Calculations on KNaCu2Se2 (space group P-3m1) (-1% equibiaxial strain in (0001)) with PET-OMAD-S+D3(BJ) (machine-learned potential) (remark: without LO-TO splitting) yield a highest zone-center phonon frequency of 241 cm-1.
With EAM (force field), we obtain for WMo3 (space group Cmmm) (remark: without LO-TO splitting) a highest zone-center phonon frequency of 280 cm-1.